Calculations on Ca2Pd4InSi3 [#115] with r²SCAN yield a real part of the dielectric function at 633 nm of -10 and a dielectric loss factor ε″ at 633 nm wavelength of 13.
With r²SCAN, we obtain for Mg6Pt [#63] a real part of the dielectric function at 633 nm of -22 and a dielectric loss factor ε″ at 633 nm wavelength of 15.
Calculations on Ca2CuSn6 [Amm2] with r²SCAN yield a real part of the dielectric function at 633 nm of -6.4 and a dielectric loss factor ε″ at 633 nm wavelength of 23.
With r²SCAN, we obtain for YPd4CuZn2 [#166] a real part of the dielectric function at 633 nm of -6.8 and a dielectric loss factor ε″ at 633 nm wavelength of 15.
Calculations on ScMgZn2 [Cmcm] with r²SCAN yield a real part of the dielectric function at 633 nm of -5.1 and a dielectric loss factor ε″ at 633 nm wavelength of 14.
With r²SCAN, we obtain for Y6Ru5Ga [#71] a real part of the dielectric function at 633 nm of -4.4 and a dielectric loss factor ε″ at 633 nm wavelength of 13.
With r²SCAN, we obtain for Sc5Pt2As [#140] a real part of the dielectric function at 633 nm of -2.4 and a dielectric loss factor ε″ at 633 nm wavelength of 13.
Calculations on Pd5Ga [#65] with r²SCAN yield a real part of the dielectric function at 633 nm of -12 and a dielectric loss factor ε″ at 633 nm wavelength of 18.
Calculations on Ba2GaSi [#38] with r²SCAN yield a real part of the dielectric function at 633 nm of 6.9 and a dielectric loss factor ε″ at 633 nm wavelength of 12.
With r²SCAN, we obtain for Pt5Ga3 [#55] a real part of the dielectric function at 633 nm of -5.3 and a dielectric loss factor ε″ at 633 nm wavelength of 26.
Calculations on Ti2NbPtN [#123] with r²SCAN yield a real part of the dielectric function at 633 nm of 0.64 and a dielectric loss factor ε″ at 633 nm wavelength of 24.
Calculations on RhCu8Zn6 [R-3] with r²SCAN yield a real part of the dielectric function at 633 nm of -12 and a dielectric loss factor ε″ at 633 nm wavelength of 16.
With r²SCAN, we obtain for TiCuAu2 [#59] a real part of the dielectric function at 633 nm of 0.57 and a dielectric loss factor ε″ at 633 nm wavelength of 16.
Calculations on Sr2Au2BiP [#187] with r2SCAN+rVV10 yield a real part of the dielectric function at 633 nm of 15 and a dielectric loss factor ε″ at 633 nm wavelength of 17.
With r²SCAN, we obtain for PdAg4 [#12] a real part of the dielectric function at 633 nm of -8.0 and a dielectric loss factor ε″ at 633 nm wavelength of 8.0.
With r²SCAN, we obtain for NiZnGa4 [P4/mcc] a real part of the dielectric function at 633 nm of -22 and a dielectric loss factor ε″ at 633 nm wavelength of 33.